1. reaction cyclo[CCHCHCHCH]* → cyclo[CCCHCHCH]* + H* on Si-terminated CoSi2(111): harmonic transition-state theory on r2SCAN+rVV10//rev-vdW-DF2 (remark: the same calculation in rev-vdW-DF2 missed its lab check on barriers) decadic logarithm of the forward rate coefficient in s⁻¹ at 200 °C 3.1, decadic logarithm of the forward rate coefficient in s⁻¹ at 300 °C 4.8, decadic logarithm of the forward rate coefficient in s⁻¹ at 400 °C 6.0, base-10 logarithm of the per-site reverse rate constant in s⁻¹ at 300 °C and unit coverages 4.6
2. gas-phase dissociative electron attachment e⁻ + Ta(NtBu)Cl → Ta(NtBu)⁻ + Cl: ωB97M-V//ωB97X-D3(BJ) (remark: not checked against measurements; spin-contaminated) thermodynamic threshold (T = 0 K) 4.12 eV
3. reaction of the HF2⁻ anion with SiF3–OSi(OSiH3)3 (model compound for SiO2) that cleaves the Si–O linkage in water, 3 additional explicit H₂O, etchant at 1 mol L⁻¹, associative reaction path: r2SCAN-D4/SMD//B3LYP-D4 (remark: this method missed its lab check; the change with temperature is unreliable; rough, as its top isn't a saddle) log10(k_Eyring/s⁻¹) per bond at 80 °C with 1 mol/L etchant 8.3
4. 4H-SiC, complex of the H interstitial and a C-on-Si antisite, h configuration on the Si sublattice, M(q = +1) = 0 μ_B, M(q = 0) = 1 μ_B, with the q = +1 state metastable: HSE06 hybrid DFT (remark: such values missed their lab check) PL band width W(0 K) for electron capture by the +1 state 0.40 eV, luminescence band width at 0 K for capture of a hole by the defect with charge 0 0.41 eV